Calculated properties

Formula; Symmetry; Case; Functional; Result
YPd₂Al₃; #191; (101̄0) in-plane biaxial strain of +1.5%; PET-OMat-S (machine-learned potential); "strain-induced change in total energy 5.091 meV per atom; mean in-plane normal stress in the tension-positive convention 2.996 GPa"
VPd; #51; uniaxial strain ∥ [100]: +1.5%; MACE-MPA-0 (machine-learned potential); "strain-induced change in total energy 2.076 meV per atom; σ_uniaxial (tensile > 0) 3.080 GPa"
B₂PAs; #122; (100) in-plane biaxial strain of +1.6%; PET-OMAD-S (machine-learned potential); "strain-induced change in total energy 5.977 meV per atom; mean in-plane normal stress in the tension-positive convention 4.572 GPa"
CrB-type ScSi; #63; uniaxial strain ∥ [010]: -3%; CHGNet 0.3.0 (machine-learned potential); "strain-induced change in total energy 3.969 meV per atom; σ_uniaxial (tensile > 0) -1.926 GPa"
TeS2; R-3m; -1% biaxial strain in the (0001) plane; r²SCAN+D3(BJ); "strain-induced change in total energy 1.808 meV per atom; mean in-plane normal stress in the tension-positive convention -1.196 GPa"
Na2YBiTe4; P2/m; -1% biaxial strain in the (100) plane; PBEsol; "strain-induced change in total energy 0.984 meV per atom; mean in-plane normal stress in the tension-positive convention -0.509 GPa"
ZnIn4N4S; R3m; +1% biaxial strain in the (0001) plane; PET-OMAD-S (machine-learned potential); "strain-induced change in total energy 2.331 meV per atom; mean in-plane normal stress in the tension-positive convention 2.279 GPa"
Tl2Pb2S3; C2/m; -2% biaxial strain in the (001) plane; rVV10; "strain-induced change in total energy 4.928 meV per atom; mean in-plane normal stress in the tension-positive convention -1.371 GPa"
Ba₂BiNbO₆; #148; +2% equibiaxial strain in (0001), other strain components zero; PBEsol; "strain-induced change in total energy 11.78 meV per atom; mean in-plane normal stress in the tension-positive convention 5.779 GPa"
CdSiF₆; #148; (101̄0) in-plane biaxial strain of +2%; LDA; "strain-induced change in total energy 2.242 meV per atom; mean in-plane normal stress in the tension-positive convention 1.504 GPa"
CdLa₃O; #221; +2% axial strain along [110] at fixed cross-section; PBEsol; "strain-induced change in total energy 3.362 meV per atom; σ_uniaxial (tensile > 0) 2.171 GPa"
ordered Ga₀.₈Al₀.₂P₀.₄As₀.₆; #160; (0001) in-plane biaxial strain of +1.5%; r2SCAN; "strain-induced change in total energy 5.484 meV per atom; mean in-plane normal stress in the tension-positive convention 2.622 GPa"